Simulation summary

compound	space group	case	functional	remark	result
bare W(110)	-	band of the symmetric Mo-F stretch of F bonded to Mo and W (mixed with the W-F stretch of F bonded to Mo and W; one mode per cell) at the reacting site after the step MoF6 → MoF5* + F*, 1.1 nm² cell	r2SCAN+rVV10	such values missed their lab check in r2SCAN+rVV10; the product may have lower forms	vibrational frequency in the harmonic approximation 358 cm-1
α-cristobalite SiO2(101) with 4.9 single silanols per nm²	-	band of the O-H stretch of weakly hydrogen-bonded OH bonded to La and Si (mixed with the O-H stretch of weakly hydrogen-bonded OH bonded to Si; one mode per cell) at the reacting site after the step La-O-H* + Hf(NMe2)4 → La-O-Hf(NMe2)3* + HNMe2 (earlier: LaCp3 binds at O-H and loses Cp as CpH, then H2O replaces the grafted group's Cp with OH, releasing CpH (twice)), 1.6 nm² cell	r2SCAN+rVV10	such values missed their lab check in r2SCAN+rVV10; other bonds also changed, which the equation doesn't show; the product may have lower forms	vibrational frequency in the harmonic approximation 3675 cm-1; harmonic frequency with H replaced by D 2677 cm-1
bare Ru(0001)	-	band of the C-H stretch of CH3 bonded to N (the higher in wavenumber of 2 such; 2 modes per cell) at the reacting site before the step NMe2* → MeN=CH2* + H* (earlier: NMe2 is adsorbed alone), 1.0 nm² cell	r2SCAN+rVV10	such values missed their lab check in r2SCAN+rVV10	intensity-weighted ⟨ν̃_harm⟩ 2983 cm-1; anharmonic frequency (Morse estimate) 2818 cm-1; harmonic frequency with H replaced by D 2178 cm-1
hexagonal La2O3	P-3m1	interstitial H next to interstitial H, charge 0, C2h symmetry, local vibrational mode: the highest of 4, mainly a stretch of H-H	RPBE at r2SCAN's lattice	-	vibrational frequency in the harmonic approximation 4163 cm-1
HfO<sub>2</sub>	No. 29	(H<sub>i</sub> + C<sub>O</sub>) complex, charge +1, at a 3-fold site of O, C1 symmetry, local vibrational mode: the 2nd highest of 4, a bend or wag of H across its bond to C	PBEsol at r2SCAN's lattice	-	vibrational frequency in the harmonic approximation 1184 cm-1
ZnTe	F-43m	Al on Zn's site next to P on Te's site, charge 0, C3v symmetry, local vibrational mode: the 2nd highest of 6 found about its light atoms, 2-fold degenerate	HSE06 at r2SCAN's lattice	the defect has a further local mode, which wasn't calculated; further local modes may be missing	harmonic vibrational frequency (64-site supercell, single k-point) 328 cm-1
uncovered (111) face of rhodium	-	band of the Co-C stretch of C bonded to Co, O and three Rh (mixed with the symmetric Rh-C stretch of C bonded to Co, O and three Rh; the higher in wavenumber of 2 such; one mode per cell) at the reacting site after the step CoCp(CO)2 → Co(C5H5)(CO)* + CO*, 1.0 nm² supercell	r2SCAN+rVV10	such values missed their lab check in r2SCAN+rVV10; the product may have lower forms	vibrational frequency in the harmonic approximation 528 cm-1; harmonic frequency with H replaced by D 527 cm-1
B1 MgO	-	(B<sub>Mg</sub> + B<sub>Mg</sub>) complex, charge +2, Ci symmetry, local vibrational mode: the 2nd highest of 8, shared by the defect's B and B	RPBE at r2SCAN's lattice	its lab check passed, but had no case like this	vibrational frequency in the harmonic approximation 1187 cm-1
bixbyite In<sub>2</sub>O<sub>3</sub>	-	S<sub>O</sub> center, charge +2, C1 symmetry, local vibrational mode: the only one, mainly a stretch of O-S	RPBE at r2SCAN's lattice	its lab check passed, but had no case like this	vibrational frequency in the harmonic approximation 719 cm-1
β-Si<sub>3</sub>N<sub>4</sub>(0001) with 6.0 NH<sub>2</sub>/nm² and 6.0 NH/nm²	-	band of the bend of NH bonded to Mo and Si (mixed with the Mo-N stretch of N bonded to C and Mo; one mode per cell) at the reacting site after the step N-H* + Mo(NtBu)2(NMe2)2 → N-Mo(NtBu)2(NMe2)* + HNMe2, 1.5 nm² supercell	rev-vdW-DF2	such values missed their lab check in r2SCAN+rVV10; the product may have lower forms	vibrational frequency in the harmonic approximation 1100 cm-1
2H-AlN	-	(V<sub>N</sub> + B<sub>Al</sub>) complex, charge -1, C1 symmetry, local vibrational mode: the only one, mostly of atoms other than the defect's B, in a phonon gap	HSE06 at r2SCAN's lattice	its lab check passed, but had no case like this	vibrational frequency in the harmonic approximation 595 cm-1
zinc-blende InP	No. 216	(V<sub>P</sub> + Be<sub>In</sub>) complex, charge 0, Cs symmetry, local vibrational mode: the highest of 9	PBEsol at r2SCAN's lattice	-	harmonic vibrational frequency (64-site supercell, single k-point) 556 cm-1
α-GaN	-	(Be<sub>i</sub> + B<sub>Ga</sub>) complex, charge +2, Cs symmetry, local vibrational mode: the 10th highest of 13, in a phonon gap	r2SCAN	its lab check passed, but had no case like this	vibrational frequency in the harmonic approximation 421 cm-1; harmonic wavenumber ν̃ after ¹¹B → ¹⁰B isotope substitution of the defect boron atom 422 cm-1
TiN(111) with a full next-N-site layer of O, one in three of them bearing H	-	band of the bend of OH bonded to three Ti (the lower in wavenumber of 2 such; 5 modes per cell), 0.9 nm² supercell	PBEsol	such values missed their lab check in r2SCAN+rVV10; an idealized termination	intensity-weighted ⟨ν̃_harm⟩ 604 cm-1
cubic BAs	F-43m	C on As's site next to interstitial H, charge -1, C3v symmetry, local vibrational mode: the 2nd highest of 7 found about its light atoms, a bend or wag of H across its bond to B, 2-fold degenerate	HSE06 at r2SCAN's lattice	further local modes may be missing	harmonic vibrational frequency (64-site supercell, single k-point) 910 cm-1
otherwise H-covered Si(001)-2×1	-	band of the wag of GeH2 bonded to Ge and Si (mixed with the twist of GeH2 bonded to Ge and Si; bend of SiH bonded to three Si; one mode per cell) at the reacting site after the step Ge2H6(g) → Ge2H5* + H* (at the two atoms of one dimer (bare Si and bare Si)), 2.4 nm² cell	rev-vdW-DF2	the product may have lower forms	vibrational frequency in the harmonic approximation 588 cm-1
C	Fd-3m	interstitial C next to interstitial C, charge -1, C1 symmetry, further mode above the host's phonon bands: the 3rd highest of 3, largest on a C with 4 C as neighbours	r2SCAN	-	vibrational frequency in the harmonic approximation 1438 cm-1
4H-SiC(0001) with one Si–H bond at every outermost Si atom	-	band of the rock of CH3 bonded to N (mixed with the antisymmetric N-C stretch of CH3 bonded to N; the 3rd highest in wavenumber of 3 such; 6 modes per cell) at the reacting site after the step Si-H* + Hf(NMe2)4 → Si-Hf(NMe2)3* + HNMe2, 1.0 nm² supercell	rev-vdW-DF2	the product may have lower forms	intensity-weighted ⟨ν̃_harm⟩ 1041 cm-1
clean 2×1-reconstructed Ge(001) surface	-	band of the Ge-H stretch of GeH bonded to three Ge (one mode per cell) at the reacting site after the step PH3(g) → PH2* + H* (at the two atoms of one dimer (bare Ge and bare Ge)), 2.6 nm² supercell	PBEsol	the product may have lower forms	vibrational frequency in the harmonic approximation 1991 cm-1
OH/H-terminated GaAs(110) (one OH on each surface Ga, one H on each surface As)	-	band of the Mo-O stretch of O bonded to Ga and Mo (mixed with the Ga-O stretch of O bonded to Ga and Mo; one mode per cell) at the reacting site after the step O-H* + MoO2Cl2 → O-MoO2Cl* + HCl, 1.4 nm² supercell	r2SCAN+rVV10	the product may have lower forms	vibrational frequency in the harmonic approximation 872 cm-1; harmonic frequency with H replaced by D 869 cm-1
amorphous InGaZnO<sub>4</sub> with 6.9 OH/nm²	-	band of the bend of OH bonded to Ga and In (the 3rd highest in wavenumber of 3 such; one mode per cell) at the reacting site after the step O-H* + MoO2Cl2 → O-MoO2Cl* + HCl, 1.2 nm² supercell	PBEsol	such values missed their lab check in r2SCAN+rVV10; one small patch, and a learned potential made the glass; the product may have lower forms	vibrational frequency in the harmonic approximation 697 cm-1
uncovered (111) face of iridium	-	band of the bend of CH bonded to two C and Pt (the 3rd highest in wavenumber of 4 such; one mode per cell) at the reacting site after the step Pt(MeCp)Me3 → C9H15Pt* + H* (Pt(MeCp)Me3 dissociates at a C-H bond of the ring's methyl), 1.0 nm² supercell	rev-vdW-DF2	such values missed their lab check in r2SCAN+rVV10; the product may have lower forms	vibrational frequency in the harmonic approximation 867 cm-1
2H-WSe<sub>2</sub>	-	(P<sub>Se</sub> + O<sub>Se</sub>) complex, 2H polytype, at the measured lattice, charge -1, C3v symmetry, local vibrational mode: the 3rd highest of 5	PBEsol	-	vibrational frequency in the harmonic approximation 388 cm-1
uncovered (110) face of molybdenum	-	band of the rock of CH3 bonded to C (mixed with the C-C stretch of CH3 bonded to C; the highest in wavenumber of 8 such; 2 modes per cell) at the reacting site after the step SiH3(NiPr2) → SiH3* + NiPr2*, 1.1 nm² supercell	PBEsol	such values missed their lab check in r2SCAN+rVV10; the product may have lower forms	intensity-weighted ⟨ν̃_harm⟩ 1142 cm-1